Computed values

- MoP (P-6m2), Cl trapped at a vacancy of P, Cl next to 6 Mo and 2 P: PBEsol on rescaled r2SCAN geometries (remark: not checked against measurements) interstitial Cl–vacancy binding energy without zero-point correction (positive = attractive) 6.38 eV, trapping energy of interstitial chlorine at the vacancy (positive if trapping is favourable, including r2SCAN zero-point energy) 6.41 eV
- NbC (Fm3̄m, no. 225), Cl bound to the C vacancy, Cl coordination: 6 Nb + 12 C: r2SCAN (remark: not checked against measurements; the small cell strains the interstitial, raising its energy) interstitial Cl–vacancy binding energy without zero-point correction (positive = attractive) 4.94 eV, interstitial Cl–vacancy binding energy including zero-point energy (positive = attractive) 4.94 eV